HSE gives Cd2Zn3S2Te3 (R3m) (ε_biax = +1.6% in the (0001) plane) a theoretical band gap of 1.06 eV. mBJ gives BaMgO2 (P4/nmm) (at 16 GPa) a theoretical band gap of 4.26 eV. WC predicts that Be2SbN3 (Cmc21) has a theoretical band gap of 1.95 eV. HSE predicts that zinc metagermanate (P-1) has a theoretical band gap of 4.11 eV. Measurements on Ag2ZnGeS4 (tetragonal, I-42m) find a band gap of 2.5 eV. TM predicts that kesterite Ag2ZnGeS4 (I-4) has a theoretical band gap of 1.19 eV. In experiments on La3InO (perovskite, Pm-3m) at ambient pressure, the band gap is 0 eV (a metal, no gap). HSE gives antiperovskite La3InO (Pm-3m) (at 0.5 GPa) a theoretical band gap of 0.00 eV. optB88-vdW gives Pb5S2Se3 (R-3m) a theoretical band gap of 0.42 eV. HSE predicts that Pb3ZnSTe2Se (Pm) (-2.4% [001] uniaxial strain) has a theoretical band gap of 1.21 eV. r²SCAN gives MgZn3S2Se2 (R3m) (+0.5% [0001] uniaxial strain) a theoretical band gap of 2.04 eV. GGA-PBEsol gives K2TeS3 (Cc) a theoretical band gap of 2.32 eV. HSE gives GaAl5PAs5 (P3m1) (ε_biax = -2.4% in the (0001) plane) a theoretical band gap of 1.91 eV. HSE gives HgZn4SSe4 (R3m) ((10-10) biaxial strain, ε∥ = +1%, ε⊥ = 0) a theoretical band gap of 1.10 eV. evGW0@PBEsol predicts that ScBiO3 (R-3) has a theoretical band gap of 3.22 eV. HISS gives Ga3AlBAs5 (Imm2) a theoretical band gap of 1.57 eV. r²SCAN predicts that Rb2NbSeBr3Cl2 (Fmm2) has a theoretical band gap of 1.52 eV. HSE06+D3(BJ) gives Ti2IClBr4 (Pm) a theoretical band gap of 1.52 eV. optB86b-vdW gives K3InBr4 (I4/mmm) (+2.4% biaxial strain in the (001) plane) a theoretical band gap of 2.59 eV. HLE17 gives GaAl2P3 (Imm2) (-1% [100] uniaxial strain) a theoretical band gap of 2.68 eV. mBEEF predicts that Ra3Sr3Se2O4 (P-1) (fixed Ra3Sr3S2O4 cell) has a theoretical band gap of 2.57 eV. PBEsol+D3(BJ) predicts that NaLaTe2 (R-3m) has a theoretical band gap of 1.16 eV. HSE gives B3Al4P3As4 (R3m) a theoretical band gap of 1.27 eV. r²SCAN predicts that Sr2PdO4 (Cmmm) has a theoretical band gap of 0.98 eV. In experiments on HfS2 (P-3m1), the band gap is 1.96 eV (n-type). GW (G₀W₀@LDA) predicts that CdI2-type hafnium disulfide (-1.5% [11-20] uniaxial strain) has a theoretical band gap of 1.95 eV. HISS gives Cd6S2Te3Se (P1) (fixed Hg6S2Te3Se cell) a theoretical band gap of 1.85 eV. GW (G₀W₀@r²SCAN) gives Hg2Mg3S5 (R3m) a theoretical band gap of 2.01 eV. optB88-vdW predicts that MgCdZnS3 (Imm2) has a theoretical band gap of 1.90 eV. GGA-PBEsol predicts that Ag2LiSbTe4 (I-42m) has a theoretical band gap of 0.00 eV. M06-SX gives RbKHgO2 (I4mm) a theoretical band gap of 3.54 eV. SCAN+rVV10 gives Rb2PtP2 (Cmcm) (on the lattice of Cs2PtP2) a theoretical band gap of 1.02 eV. DD-RSH-CAM gives MgHgO2 (R-3m) (+1.2% [0001] uniaxial strain) a theoretical band gap of 4.02 eV. HSE gives Al5PSb4 (R3m) a theoretical band gap of 0.93 eV. HSE predicts that In2GaAsSb2 (P-4m2) (at 8 GPa) has a theoretical band gap of 0.78 eV.